Task: estimate the r²SCAN result for hexagonal NbInS2 in P-6m2 (remark: doubtful: it includes the strain energy of another functional's geometry).
Answer: ΔEf -1.07 eV atom⁻¹

Task: estimate the optB86b-vdW result for trigonal ordered ReS1.5Se0.5 in P-3m1 (remark: doubtful: it includes the strain energy of another functional's geometry).
Answer: ΔEf -0.33 eV atom⁻¹

Q: What does SevenNet-l3i5 (machine-learned potential) give for trigonal GaBiO4 in P3_121?
A: The ΔEf is -1.00 eV atom⁻¹.

Task: estimate the GGA-PBEsol result for wurtzite CrSe.
Answer: ΔEf -0.01 eV atom⁻¹

Task: estimate the MS2 result for Pd2SiO4 in Fd-3m (remark: doubtful: it includes the strain energy of another functional's geometry).
Answer: ΔEf -1.07 eV atom⁻¹

Task: estimate the PET-OMat-S (machine-learned potential) result for cubic MnGa4 in Im-3m.
Answer: ΔEf -0.18 eV atom⁻¹

Q: What does DFT-LDA give for tetragonal CeFeRuP2 in I-4m2?
A: The ΔEf is -1.06 eV atom⁻¹.

Q: What does DFT-LDA give for tetragonal Zr3Si5C8 in P-4?
A: The ΔEf is 0.00 eV atom⁻¹.